Computed values

Crystal & Space group & System & Method & Remark & Principal ²⁹Si hyperfine value (smallest in size) [MHz] & Principal ²⁹Si hyperfine value (middle in size) [MHz] & Principal ²⁹Si hyperfine value (largest in size) [MHz] \\
\hline
4H-SiC & P63mc & P on Si's site next to a vacancy of C, 4H polytype, charge +2, spin 1/2, on the quasi-cubic site of C and the quasi-cubic site of Si, about C3v symmetry, nucleus: Si with 4 C at 1.87 to 1.88 Å, 5.16 Å from the atom with the most spin & HSE & the isotropic part lacks core polarization & -35.2 & -35.2 & -36.9 \\
beta-trisilicon tetranitride & - & substitutional carbon on the silicon site next to substitutional carbon on the nitrogen site, charge +2, spin 1/2, on the N site with 3 Si at a mean 1.73 Å, about Cs symmetry, nucleus: Si with 3 N at 1.73 to 1.77 Å and 1 C at 1.95 Å, 1.95 Å from the atom with the most spin & HSE & the isotropic part lacks core polarization & 45.6 & 45.9 & 53.0 \\
diamond cubic Si & Fd-3m & interstitial Hf, charge 0, spin 1, about C3v symmetry, nucleus: Si with 4 Si at 2.35 to 2.36 Å, 5.95 Å from the atom with the most spin, mean of 6 alike & HSE & the ground state is unsure; sensitive to the k-mesh; the isotropic part lacks core polarization & -6.15 & -6.24 & -7.27 \\